## In7Ga (Cmmm), -0.75% uniaxial strain along [100]
GGA-PBE results
longest center-to-vertex distance in the In coordination polyhedron: 3.442 angstrom
average transverse strain: 0.208 %

## In2AlAs3 (Pm), -1.2% uniaxial strain along [100]
r²SCAN results
longest center-to-vertex distance in the In coordination polyhedron: 2.647 angstrom
average transverse strain: 0.321 %

## indium aluminum nitride (In7AlN8) (Pm, #6), -0.5% biaxial strain in the (001) plane
r²SCAN results
longest center-to-vertex distance in the In coordination polyhedron: 2.247 angstrom
out-of-plane strain ε⊥ for the (001) orientation: 0.378 %

## indium bismuthide (Immm, #71), +1% uniaxial strain along [100]
GGA-PBEsol results
longest center-to-vertex distance in the In coordination polyhedron: 3.302 angstrom
average transverse strain: -0.226 %

## In3GaPAs3 (Pmm2), -2% biaxial strain in the (001) plane
GGA-PBEsol results
longest center-to-vertex distance in the In coordination polyhedron: 2.622 angstrom
out-of-plane strain ε⊥ for the (001) orientation: 2.097 %

## YSc4In2N7 (Cm), +1.2% uniaxial strain along [010]
GGA-PBEsol results
longest center-to-vertex distance in the In coordination polyhedron: 2.385 angstrom
average transverse strain: -0.251 %

## Sc8AlInN10 (P2/m), +3% biaxial strain in the (001) plane
LDA results
longest center-to-vertex distance in the In coordination polyhedron: 2.288 angstrom
out-of-plane strain ε⊥ for the (001) orientation: -1.474 %

## Ag5In4Sn (Cm), +2% biaxial strain in the (010) plane
r²SCAN results
longest center-to-vertex distance in the In coordination polyhedron: 3.891 angstrom
out-of-plane strain ε⊥ for the (010) orientation: -1.686 %

## In2VPO8 (Amm2, #38), +1.2% biaxial strain in the (001) plane
r²SCAN results
longest center-to-vertex distance in the In coordination polyhedron: 2.283 angstrom
out-of-plane strain ε⊥ for the (001) orientation: -1.073 %

## In3AlP2As2 (Cm, #8), -2% biaxial strain in the (001) plane
GGA-PBEsol results
longest center-to-vertex distance in the In coordination polyhedron: 2.652 angstrom
out-of-plane strain ε⊥ for the (001) orientation: 1.846 %

## In2GeSiO7 (Cm), +1.5% biaxial strain in the (100) plane
GGA-PBE results
longest center-to-vertex distance in the In coordination polyhedron: 2.290 angstrom
out-of-plane strain ε⊥ for the (100) orientation: -1.585 %

## indium gallium oxide (InGa3O6) (Cm, #8), -3% uniaxial strain along [001]
GGA-PBE results
longest center-to-vertex distance in the In coordination polyhedron: 2.067 angstrom
average transverse strain: 1.256 %